{"compound": "W3Ti2Si2C7", "space_group": "R3m", "system": "+2% uniaxial strain along [0001]", "method": "PET-OMat-S (machine-learned potential)", "elastic strain energy [meV atom⁻¹]": 3.872, "axial stress under uniaxial loading (tensile positive) [GPa]": 5.275}
{"compound": "Eu2InBi5", "space_group": "I4/mmm", "method": "DFT (PBEsol)", "remark": "not the ground state", "ρ_calc [g/cc]": 10.43, "avg. NN distance rNN [Å]": 3.447, "unit cell dimension a [Å]": 6.938, "cell parameter along the c axis [Å]": 9.686, "average distance from the Eu site to its 12 nearest neighbors [Å]": 3.454}
{"compound": "Ga2TeS", "space_group": "R3m", "method": "rMGGAC", "CBM effective mass [m₀]": 0.26}
{"compound": "ordered In0.8Al0.2P0.4Sb0.6", "space_group": "C2", "method": "r2SCAN meta-GGA", "harmonic average of the effective mass of holes over crystal directions [m₀]": 0.114}